Relaxed structures from a DFT study of the aqueous oxidation of the Si-H bond of Si(GeH3)3-H (a cluster model of SiGe) by H2O2 with HF; 3 further explicit waters, its parts already together, one-step oxidation

They can include metastable forms and fragments. Learned potentials proposed many of the starting structures.

The reactants' complex (1 F, 3 Ge, 19 H, 5 O and 1 Si atoms, singlet), relaxed in B3LYP-D4 in a continuum of water:
29
pbc="F F F"
Ge -2.464 -1.058 1.634
Si -0.182 -0.53 1.16
Ge 1.258 -2.162 2.147
Ge 0.356 1.639 2.006
H 0.023 -0.545 -0.31
O 1.593 0.901 -2.443
O 1.46 -0.342 -3.156
F -1.044 -1.369 -2.834
O 3.24 0.293 -0.41
O -0.73 2.276 -1.801
O -2.536 0.365 -2.115
H -2.818 -2.479 1.148
H -2.73 -0.987 3.152
H -3.421 -0.064 0.937
H 1.147 -2.119 3.686
H 2.734 -1.903 1.771
H 0.891 -3.586 1.68
H -0.469 2.742 1.306
H 0.057 1.712 3.518
H 1.852 1.971 1.804
H 2.167 0.651 -1.664
H 0.549 -0.647 -2.93
H -1.712 -0.649 -2.506
H 3.044 0.867 0.349
H 3.151 -0.608 -0.058
H -0.647 2.556 -0.876
H 0.101 1.781 -1.995
H -2.954 0.158 -1.263
H -1.916 1.134 -1.937

The products' complex (1 F, 3 Ge, 19 H, 5 O and 1 Si atoms, singlet), relaxed in B3LYP-D4 in a continuum of water:
29
pbc="F F F"
Ge 1.7 -2.809 1.96
Si 0.471 -1.415 0.451
Ge -1.517 -2.539 -0.277
Ge 1.846 -0.927 -1.455
H -0.829 0.373 1.152
O -2.22 1.302 0.855
O 0.081 -0.009 1.273
F -0.935 3.578 1.618
O 0.71 2.663 -1.824
O -1.619 1.23 -1.856
O 1.045 2.512 0.826
H 0.85 -3.18 3.195
H 2.123 -4.115 1.255
H 2.978 -2.099 2.459
H -2.242 -1.751 -1.389
H -2.508 -2.74 0.89
H -1.15 -3.927 -0.843
H 1.03 -0.388 -2.649
H 2.927 0.119 -1.106
H 2.564 -2.214 -1.922
H -3.069 1.075 1.264
H 1.001 2.578 -0.171
H -1.964 2.184 1.205
H 1.385 2.169 -2.314
H -0.114 2.117 -1.9
H -1.908 1.222 -0.915
H -1.466 0.297 -2.072
H -0.038 3.134 1.274
H 0.867 1.558 1.017
